Within PBEsol on HSE06 geometries, a complex of a La substitutional on Al and interstitial Cu in α-Al$_2$O$_3$ (charge 0, spin 1/2, about C1 symmetry, nucleus: Al with 5 O at 1.81 to 1.99 Å and 1 Cu at 2.17 Å, 2.17 Å from the atom with the most spin) (remark: this charge is never the stable one) is found to have a quadrupole coupling constant C$_Q$(²⁷Al) of -10.8 MHz and an integrated spin magnetization in the atom's Voronoi volume of 0.150 electrons.

Within r2SCAN+rVV10, polar orthorhombic (Pca21) ZrO2 ((011) film at +1% biaxial strain, uniform polarization reversal with the polar and spacer layers swapping roles) (remark: this method missed its lab check; real films switch at far lower fields) is found to have a forward-switching intrinsic E$_c$, from the steepest gradient of the energy–polarization path of 10.6 MV/cm and a backward intrinsic coercive field (maximum-slope estimate from the switching path) of 10.5 MV/cm.

Within r2SCAN+rVV10, a bilayer of BiTeBr (Br-Bi-Te from the bottom) on BiTeBr (Te-Bi-Br from the bottom) sliding from AbC AcB to AbC BaC stacking (sites lettered from the bottom, anions in capitals) (remark: not checked against measurements) is found to have a γ$_{DW}$ (shear, Frenkel-Kontorova) of 0.496 eV/nm, a tensile-type domain boundary energy (Frenkel-Kontorova) of 0.818 eV/nm and a domain wall width w$_{tensile}$ (FK model) of 5.09 nm.

Within r²SCAN, intermetallic CaCu$_9$Cd$_2$ in P4/mbm, #127 (r2SCAN structure) is found to have a (ρ₀λ)_a, constant mean free path of 10.3 ×10⁻¹⁶ Ω m², a ρ₀λ product along c (constant mean free path approximation) of 13.1 ×10⁻¹⁶ Ω m² and a ρλ product (constant mean free path, from the direction-averaged conductivity) of 11.1 ×10⁻¹⁶ Ω m².

the transition state for the gas-phase protolysis reaction Mo(OH)$_2$F$_4$ + H$_2$O → Mo(OH)$_3$F$_3$ + HF (singlet path) was studied in ωB97X-D3(BJ), where its modulus of the imaginary frequency ω‡ equals 456 1/cm and its Σq_Hirshfeld (atoms of reactant 1) equals -0.04 e.

An O atom (bonded to 2 In and 2 Zn; 3.27 Å from the defect) at an O vacancy holding two H (charge 0; as two H on metals; the missing O was bonded to 1 In, 1 Ga and 2 Zn; nearest metals In at 2.1 Å, Zn at 2.1 Å, Zn at 2.1 Å, Ga at 2.5 Å and Zn at 3.4 Å) in amorphous phase of In-Ga-Zn-O with 1:1:2 cation stoichiometry was studied in r²SCAN (remark: not checked against measurements; a learned potential made the glass; with the core hole its sign may differ), where its O 1s binding energy shift in the initial-state approximation, relative to the O mean in the pristine film equals -0.26 eV and its O 1s binding energy shift in the initial-state approximation, relative to the same atom without the defect equals 0.02 eV.

Within PBEsol + harmonic transition-state theory on rescaled r2SCAN geometries and vibrations, interstitial O ($\mathrm{O_{i}}$) diffusion in NbC (niobium carbide) in Fm$\bar{3}$m, #225 (at rest O takes a site of C and pushes that atom out, under 1 bar each of H2O and H2, as if the solution stayed dilute and no compound formed) (remark: not checked against measurements; the defect's cell may have distorted, which slightly raises its energy; reaching this path from the most stable site may cost more) is found to have a log10 permeability in atoms/(m·s) at 100 °C of -50.9, a log10 permeability in atoms/(m·s) at 400 °C of -19.1 and a log10 permeability in atoms/(m·s) at 800 °C of -4.2.

Ru$_{36}$Ta$_{24}$C$_{40}$ in amorphous form (melt-quenched) was studied in GGA-PBEsol (remark: some light atoms bonded to each other; a learned potential made the glass), where its Ta–Ta distance of closest approach equals 2.79 Å, its shortest Ta–Ru distance equals 2.44 Å, its shortest Ta–C distance equals 2.05 Å, its Ru–Ru distance of closest approach equals 2.53 Å, its shortest Ru–C distance equals 1.91 Å and its C–C distance of closest approach equals 1.38 Å.